DFT results

With LDA, we obtain for a Se-for-Sb substitution in Al2AsSb (space group P-4m2, tetragonal) (1 in 8) (remark: doubtful: it includes the strain energy of another functional's geometry) a substitution energy of -0.24 eV.
With GGA-PBE, we obtain for a neutral Zr vacancy in hafnium zirconate (space group P-4m2, tetragonal) (24-atom cell) a mean outward shift of the defect site's first shell of neighbours of 0.104 Å and a largest shift of a host atom of 0.194 Å.
Calculations on a neutral Au vacancy in Ba2PtAuAs2 (space group P-6m2, hexagonal) (24-atom cell, from the pure elements) with PET-OMAD-S (machine-learned potential) yield a formation energy of 0.91 eV.
With GLLB-SC, we obtain for a sheet of Bi2SSeTe (space group R3m, rhombohedral) (3 layers) a calculated smallest direct gap of 0.423 eV.
With GGA-PBEsol, we obtain for neutral P on the As site (next to 2 Al and 2 Ga) in GaAl3P2As2 (space group P1, triclinic) (32-atom cell) a calculated widest gap near the Fermi level of 1.357 eV and a calculated gap between filled and empty levels of 1.357 eV.
Calculations on a neutral C vacancy (site 6 of 6) in TaSiC2 (space group P3m1, trigonal) (36-atom cell) with GGA-PBE yield a mean outward shift of the defect site's first shell of neighbours of 0.018 Å and a largest shift of a host atom of 0.584 Å.
With SCAN, we obtain for Bi3YLu2O9 (space group P31m, trigonal) (remark: doubtful: it includes the strain energy of another functional's geometry) a formation energy of -2.52 eV/atom.
Calculations on neutral Ga on the Al site (site 1 of 2) in ScGaAl2Se6 (space group R3, rhombohedral) (40-atom cell) with r²SCAN yield a calculated widest gap near the Fermi level of 0.954 eV and a calculated gap between filled and empty levels of 0.954 eV.
With GGA-PBEsol, we obtain for the neutral Li interstitial in InGaS3 (space group R32, rhombohedral) (30-atom cell) a largest shift of a host atom of 0.337 Å.
Calculations on a neutral Si vacancy in SiC (space group I4/mmm) (under +2% of biaxial strain in the (001) plane, 32-atom cell) with GGA-PBEsol yield a density of states within about 0.4 eV of the Fermi level of 0.249 states/eV per atom.
With GGA-PBE, we obtain for TiSi3O8 (space group P3m1, trigonal) (remark: doubtful: it includes the strain energy of another functional's geometry) a formation energy of -2.69 eV/atom.
With PBE+D3(BJ), we obtain for a neutral W-on-Mo antisite (site 1 of 2) in W2Mo2S5Se3 (space group P3m1) (36-atom cell) a mean outward shift of the defect site's first shell of neighbours of 0.000 Å and a largest shift of a host atom of 0.005 Å.
Calculations on Mg2ZnO3 (space group P-3m1, trigonal) with PET-MAD-S 1.6 (machine-learned potential) yield a volume of 9.5 Å³/atom.
Calculations on TaMo2N3 (space group Pmm2, orthorhombic) with MACE-MPA-0 (machine-learned potential) yield a shear modulus (Hill average) of 168.8 GPa, a Young's modulus (Hill average) of 445.1 GPa and a Poisson's ratio (Hill average) of 0.318.
With r²SCAN+D3(BJ), we obtain for RbTlTe(010) surface (space group Pnma, orthorhombic) (10.2 Å film) (remark: doubtful: it includes the strain energy of another functional's geometry) a surface energy of 0.28 J/m2.
With HSE03, we obtain for a sheet of BiSbSe2Te (space group R3m) (1 layer) a calculated band gap of 1.22 eV. Measurements on bulk BiSbSe2Te (phase not stated) find a band gap of 0.3 eV (single crystal, approximate, bulk gap of topological insulator).
Calculations on the (11-20) surface of TiNbAlC (space group P-3m1) (7.7 Å film) with GGA-PBE yield a density of states within about 0.2 eV of the Fermi level of 0.649 states/eV per atom.
With GGA-PBE, we obtain for the (110) surface of rock-salt BaTe (space group Fm-3m) (9.8 Å film) an electron affinity of 1.59 eV. Experimentally, BaTe (cubic, Fm-3m) has an electron affinity of 1.43 eV (298 K).
With PBEsol+D3(BJ), we obtain for CsRbTl2BrCl5 (space group Imm2, orthorhombic) a volume of 33.4 Å³/atom.
Calculations on Fe substituting for Ta in TaMoS2Se2 (space group P-6m2) (1 in 4) with r²SCAN+D3(BJ) yield a lattice constant a of 3.280 Å, a lattice constant c of 12.52 Å, a mean distance from the doped site to its 6 nearest neighbours of 2.346 Å and a change in volume per atom of -2.463 %.
With vdW-DF-cx, we obtain for a Bi-for-Se substitution in Sn2S3Se (space group P3m1, trigonal) (1 in 4) a calculated gap between filled and empty levels of 0.000 eV.
With GGA-PBEsol, we obtain for Pb4SnSe5(100) surface (space group I4/mmm, tetragonal) (4.3 Å film) a calculated band gap of 1.30 eV.
Calculations on an Al-for-Mn substitution (site 2 of 2) in olivine-type Mn2SiS4 (1 in 8) with GGA-PBE yield a net spin moment of the cell of 34 μB and a largest spin moment on one atom of 4.343 μB.
Calculations on Ti2MnFe (space group P4/mmm, tetragonal) (under +1.5% of biaxial strain in the (001) plane) with GGA-PBE yield a density of states within about 0.4 eV of the Fermi level of 0.740 states/eV per atom, a spin polarisation near the Fermi level of -36.50 % and a largest spin moment on one atom of 0.768 μB.